DFT results

Au4Sn2BiSb [P2] | LDA (remark: doubtful: it includes the strain energy of another functional's geometry) | energy of formation: 0.1 eV/atom
IrB2 [Pmmn] | LDA (remark: doubtful: it includes the strain energy of another functional's geometry) | energy of formation: -0.1 eV/atom